Calculated properties

With r2SCAN+rVV10, we obtain for an m-phase (P21/c) HfO2(001) capacitor with Rh(110) top and bottom electrodes shorted together (8 cation planes thick, clamped to the polar phase's lattice, twofold axis a along the polar phase's long axis, fcc Rh strained to fit the film, abrupt single-domain model, planes counted from an interface, mean of both sides) (remark: not checked against measurements) a DOS at the Fermi level in cation layer 1 of 0.077 per eV per cation, a DOS at the Fermi level in cation layer 2 of 0.00415 per eV per cation, a DOS at the Fermi level in cation layer 3 of 0.00025 per eV per cation and a DOS at the Fermi level in cation layer 4 of 1.5e-05 per eV per cation.
Calculations on the Ti(Ga)–Va(Ga) pair in monoclinic gallium sesquioxide (most stable configuration of each charge state) with HSE06 (remark: not checked against measurements) yield a charge-state -2 relaxation volume, Fermi level pinned to the valence band edge of 3.0 Å3, a relaxation volume (charge state -2, electron reservoir at the CBM) of -11.8 Å3, a strain derivative of the defect formation energy, dE_f/dε, for biaxial tension in the (001) plane, q = -2, E_F at the VBM of 46 meV/% and a first derivative of the defect formation energy with respect to tensile strain, [100] uniaxial stress, q = -2, Fermi level pinned at the top of the valence band of -84 meV/%.
With harmonic transition-state theory on r2SCAN+rVV10//rev-vdW-DF2, we obtain for the reaction AlI3* → AlI2* + I* on Al-terminated Al3Ti(110) precovered with 17.9 Ti per nm² (1.4 nm² cell) (remark: the same calculation in rev-vdW-DF2 missed its lab check on clean surfaces' barriers; the surface itself rearranges; the program warned about an electronic state; the saddle is mainly another motion than the bond's breaking; may be too fast, as any rise to the separated fragments isn't counted; further bonds break past the saddle) a log10 of the probability of reaction per surface impingement from the gas at 300 °C of 0.0.
Calculations on the band of the rock of CH2 bonded to two Mo and N (mixed with the twist of CH2 bonded to two Mo and N; one mode per cell) at the reacting site after the step NMe2* → MeN=CH2* + H* (earlier: NMe2 is adsorbed alone) on uncovered (110) face of molybdenum (cell area 1.1 nm²) with PBEsol (remark: such values missed their lab check in r2SCAN+rVV10; the product may have lower forms) yield a band position (harmonic approximation) of 610 1/cm.
With rev-vdW-DF2, we obtain for a 5-layer stack of InSe in AbbA BccB CaaC BccB AbbA stacking (sites lettered from the bottom, anions in capitals) (remark: not checked against measurements; sensitive to the choice of valence shells) a binding energy per interface between layers of 15.87 meV Å⁻².
Calculations on S on Si's site next to interstitial Ni in diamond cubic Si [Fd-3m] (charge +1, spin 1/2, about C1 symmetry, nucleus: Si with 1 Ni at 2.28 Å and 3 Si at 2.31 to 2.34 Å, 2.28 Å from the atom with the most spin) with HSE06 (remark: the isotropic part lacks core polarization) yield a ²⁹Si isotropic hyperfine coupling constant of -37.5 MHz and an axial component b of the ²⁹Si hyperfine tensor (A∥ = a + 2b) of -21.7 MHz.
With HSE06, we obtain for a Si dangling bond (backed by three Si) with added O near the interface of nitrided SiO2 on Si(001) (1.4 Å into the Si from interface 1) (remark: one site in one model; a lower structure may be missing; the passivant also bonds to other atoms; the defect moves or rebonds away from this site; this method missed its lab check) a thermodynamic transition level ε(+1/0) relative to the Si valence band maximum of 0.33 eV and a thermodynamic transition level ε(0/-1) relative to the Si valence band maximum of 0.57 eV.
Calculations on an O vacancy near the interface of SiO2 with the polar basal-plane faces of 4H-SiC, model 3 (4.4 Å deep in a-SiO2 on C-face 4H-SiC (000-1), interface 2, 2 Si neighbours) with HSE06 (remark: one site in one model) yield a total spin magnetic moment (q = +2) of 0.00 μ_B and a R_min(Si-Si) across the vacancy (charge +2) of 4.07 Å.
With RPBE ΔSCF on r2SCAN+rVV10 geometries, we obtain for a C atom (bonded to H and 2 C, and to Ru of the surface; one of 2 alike) of intact adsorbed RuCp2 on bare RuAl(110) (coverage 1.00 per nm²) (remark: its lab check passed, but had no case like this; partly dissociated, with a bond stretched by over 18%; at best metastable, as a reacted form is lower) a C 1s binding energy (referenced to the Fermi level, calibrated to one measured line) of 283.93 eV.
Calculations on the homogeneous gas-phase protolytic reaction between W(OH)2Cl4 and H2O producing W(OH)3Cl3 and HCl with r2SCAN-D4//ωB97X-D3(BJ) (remark: the same calculation in ωB97M-V missed its lab check on transition metals' reaction enthalpies) yield a reaction enthalpy ΔH_r (298 K) of -8.2 kJ mol⁻¹.
With HSE06-D3//r2SCAN+rVV10, we obtain for GaMe3 adsorbed on fluorinated monoclinic ZrO2(001), with 7.5 bridging F per nm² (not dissociated, surface concentration 0.93E14 cm-2) (remark: not checked against measurements) an adsorption energy (negative if bound) of -1.13 eV.
Calculations on an O atom (bonded to C and Ti) of intact adsorbed Ti(OiPr)4 on uncovered (111) face of iridium (at a coverage of 0.63/nm²) with PBEsol ΔSCF on r2SCAN+rVV10 geometries (remark: its lab check passed, but had no case like this; a charge-transfer final state, so the main line may lie higher) yield an O 1s binding energy (referenced to the Fermi level, calibrated to one measured line) of 531.44 eV.